Computed values

clean rhodium (111) surface, RuO4 adsorbed, supercell area of 0.99 nm² by rev-vdW-DF2//r2SCAN+rVV10 (remark: this method missed its lab check on desorption; a bond of the adsorbed molecule is much longer than in the gas; its electronic state is in doubt; r2SCAN+rVV10's magnetism here may be an artefact) → molecular adsorption energy (negative if bound) -2.78 eV
clean cobalt (0001) surface, tricarbonyl(1,3-cyclohexadiene)ruthenium adsorbed, supercell area of 0.84 nm² by rev-vdW-DF2//r2SCAN+rVV10 (remark: this method missed its lab check on desorption) → molecular adsorption energy (negative if bound) -2.60 eV
clean ruthenium (0001) surface, dimethylbis(methylcyclopentadienyl)hafnium adsorbed on a full inhibitor layer of aniline (bound by aniline → C6H6N* + ½ H2; 1.9 per nm²), less one molecule per cell,, supercell area of 1.57 nm² by rev-vdW-DF2//r2SCAN+rVV10 (remark: not checked against measurements) → molecular adsorption energy (negative if bound) -1.72 eV
bare W(110), tetrakis(tert-butoxo)hafnium adsorbed on a full inhibitor layer of butanethiol (bound by BuSH → C4H9S* + ½ H2; 6.1 per nm²), less one molecule per cell,, 1.48 nm² cell by r2SCAN+rVV10 (remark: not checked against measurements; the reference layer relaxed to a lower form) → molecular adsorption energy (negative if bound) -0.94 eV